Simulation summary

Hf5ZrN6 (P2/m)
functional: r²SCAN
a: 5.544 Å
b lattice parameter: 3.196 Å
c: 7.842 Å
D_calc: 12.76 g/cm3
avg. NN distance rNN: 2.244 Å
angle between the a and c axes of the conventional cell: 90.02 deg